Computed values

rhombohedral Al2CS (11-20) surface (R-3m), 4.8 Å thin film | rev-vdW-DF2 | density of electronic states g(E) within roughly 0.2 eV on either side of the Fermi level: 0.282 states/eV per atom